Calculated properties

PBEsol on r²SCAN geometries run on fluorinated (1̄11) surface of monoclinic HfO₂, carrying 18.3 F per nm², after 4.6 exchanges per nm², each of an O for 2 F, one impact of a neutral 50 eV Ar atom, perpendicular incidence, aimed 0.1 Å off the highest Hf atom, path 1.35 Å from F (1.2 Å above the top) and 1.67 Å from F (1.0 Å above the top), substrate at 0 K, at maximum force on the projectile (remark: not checked against measurements; one trajectory, not a mean) finished: potential energy with respect to the substrate at rest and the projectile at infinite separation = 32.93 eV